First-principles data

With HSE06 on r2SCAN geometries, we obtain for an In atom (bonded to 4 O and 1 H; to 5 O without the defect; 2.04 Å from the defect) at an O vacancy holding one H (charge +1; as H on metal; the missing O was bonded to 1 In and 3 Zn; nearest metals Zn at 1.9 Å, Zn at 2.0 Å, In at 2.0 Å, Zn at 2.8 Å and Zn at 3.3 Å) in amorphous InGaZnO4 (remark: such values missed their lab check, which had only other elements; a learned potential made the glass; includes a lasting rearrangement of the glass) a ¹¹⁵In quadrupole coupling C_Q (eQV_zz/h) of 231 MHz.